Computed values

MgAg2Cu [I-4m2] by HSE06 (remark: doubtful: it includes the strain energy of another functional's geometry) → enthalpy of formation -0.09 eV/atom
BeZn4S5 [R3m], (11-20) surface, 3.7 Å film by r²SCAN → electron affinity (EA) 2.86 eV
scandium nickel gallium germanide Sc<sub>3</sub>NiGa<sub>3</sub>Ge<sub>2</sub> [No. 157], Pb replacing Ge, sublattice concentration 1/6 by r2SCAN+rVV10 → substitution energy 1.54 eV
CdCl<sub>6</sub>SbTl(11-20) surface [No. 149], film thickness 10.2 Å by r²SCAN → electron affinity (EA) 3.60 eV
Zr-Ni-Ir compound Zr<sub>2</sub>NiIr<sub>3</sub> [No. 166] by PBEsol → enthalpy of formation -0.69 eV/atom
La-Y-Pd-Al compound LaYPd<sub>4</sub>Al<sub>2</sub> [No. 187], Cd replacing Al, sublattice concentration 1/8 by PET-MAD-S 1.6 (machine-learned potential) → substitution energy 0.89 eV
Al<sub>5</sub>AsPSb<sub>3</sub> [No. 8] by PBEsol → electron effective mass m* 0.37 m₀
La-Ir-Co compound La<sub>6</sub>IrCo [No. 148], Ni replacing Co, sublattice concentration 1/4 by HSE06 → N(E) within ~0.4 eV of E<sub>F</sub> 0.904 states/eV per atom
NbS<sub>4</sub>Se<sub>4</sub>W<sub>3</sub> [No. 187] by SCAN → N(E) within ~0.4 eV of E<sub>F</sub> 0.232 states/eV per atom
calcium lanthanum aluminum nitride Ca<sub>2</sub>LaAlN [No. 10], Zn replacing Al, sublattice concentration 1/6 by PET-OMat-S (machine-learned potential) → substitution energy 0.17 eV
Ag-Cu compound Ag<sub>3</sub>Cu [No. 194], (10-10) surface, film thickness 9.7 Å by WC → N(E) within ~0.2 eV of E<sub>F</sub> 0.264 states/eV per atom
titanium iridium germanide Ti<sub>2</sub>IrGe<sub>2</sub> [No. 12], Sb replacing Ge (4-fold site), sublattice concentration 1/12 by optB88-vdW → N(E) within ~0.4 eV of E<sub>F</sub> 0.658 states/eV per atom
thortveitite (Sc2Si2O7) [C2/m], Cr substituting for Si, 1 in 8 by r²SCAN (remark: doubtful: two programs disagree under PBEsol) → largest atomic spin magnetic moment 1.619 μB
Cu2GeSSe2 [Cm], P substituting for S, 1 in 6 by PET-OMAD-S (machine-learned potential) → substitution energy 0.30 eV
Mo2Co3Rh3 [Pm] by PBEsol → density 11.20 g/cm3, average nearest-neighbor distance 2.550 angstrom, unit-cell edge length a 5.255 angstrom, lattice parameter b 4.180 angstrom, c lattice constant 5.256 angstrom, β angle of the conventional unit cell 119.6 degrees
TaWMo2 [Immm] by LDA (VWN) → N(E) within ~0.2 eV of E<sub>F</sub> 0.430 states/eV per atom, average v<sub>F</sub> 7.571 10⁵ m/s